Calculated properties

When an O atom (neighbours Ga at 1.84 Å (which has 4 O), Ga at 1.84 Å (4 O), Zn at 2.02 Å (4 O)) in low-density a-InGaZnO4 model with ρ = 5.24 g·cm⁻³ (defect-free, quenched sample 7, 1 eV broadening, energy scale calibrated to ZnO's measured peak) is calculated with r2SCAN with a full core hole (remark: not checked against measurements; a learned potential made the glass), the peak cross-section of the O K-edge absorption (1st of 2 peaks) is 1.40 Mb and the peak cross-section of the O K-edge absorption (2nd of 2 peaks) is 0.36 Mb. When the second transition state in the aqueous cleavage of the Si-N bond of Si(OH)3-NHSiH3 (a cluster model of silicon nitride) by HF2⁻ (1 further explicit water, etchant at 1 mol/L, associative path; at this point: 2 H transfers) is calculated with ωB97M-V/SMD//B3LYP-D4, the Si-N Wiberg bond order (bond to the leaving group) is 0.57, the intrinsic atomic orbital charge on the central Si is 1.88 e and the intrinsic atomic orbital charge on the leaving N is -1.08 e. When an O vacancy near the a-HfO2/monolayer-WSe2 interface (6.3 Å into the amorphous HfO2 from interface 1, total charge 0, reaction: among the atoms of the O vacancy + H2, a step that breaks Hf-O, Hf-O, Hf-O and Hf-H and forms Hf-H and Hf-O) is calculated with HSE06+D3(BJ) (remark: one path at one site in one model; the start differs between HSE06 and r2SCAN; not checked against measurements), the reaction energy (final less initial state) is -0.08 eV. When Al(iPr-amd)(C2H5)2 adsorbed on Al/Cu-terminated θ-CuAl2(101) (iPr-amd: N,N'-diisopropylacetamidinate) is calculated with rev-vdW-DF2 (remark: this method missed its lab check on binding energies), the harmonic free energy of adsorption at 10 Pa (200 °C) is 0.58 eV, the harmonic free energy of adsorption at 10 Pa (300 °C) is 0.92 eV and the harmonic free energy of adsorption at 10 Pa (400 °C) is 1.25 eV. When the band of the O-H stretch of weakly hydrogen-bonded OH bonded to Si (the lower in wavenumber of 2 such; one mode per cell) at the reacting site before the step O-Hf(C5H5)2Cl* + H2O → O-Hf(C5H5)2(OH)* + HCl (earlier: HfCp2Cl2 binds at O-H and loses Cl as HCl) on α-cristobalite SiO2(101) surface with 4.9 single silanol groups per nm² (1.6 nm² cell) is calculated with r2SCAN+rVV10 (remark: such values missed their lab check in r2SCAN+rVV10; rough for a hydrogen-bonded group), the anharmonic wavenumber (Morse estimate) is 3466 cm-1. We ran r2SCAN with HSE06 band edges on interstitial argon (Ar_i) in ordered Ga0.125Al0.875N (space group #8) (an ordered alloy) (remark: the carriers may be the host's own; a lower state may be missing; a charge may not be stable; a further charge may be stable) and found that its highest stable charge is 4 e. When a surface O atom (bonded to Ga, and to Si of the adsorbate; 0.3 Å above the adsorbate-free surface's top heavy atom) beside reacted SiHCl3 (split into Cl2HSi (on Ga and O) and Cl (on Ga)) on clean β-Ga2O3(010) surface (coverage 0.73 per nm²) is calculated with r2SCAN on r2SCAN+rVV10 geometries (remark: the surface is metastable, as it has a lower form; other products may be lower), the Bader charge of O (ground state) is -1.48 e and the Bader charge of O (with the core hole, counting its charge) is -0.87 e. We ran r2SCAN+rVV10//rev-vdW-DF2 on SiH3SiH2SiH2/HfSi(210) (Si termination, lattice parameters b < c < a) (remark: the same calculation in rev-vdW-DF2 missed its lab check; an adsorbate has partly split) and found that its formation energy (against SiH4(g) and H2(g)) is -2.45 eV.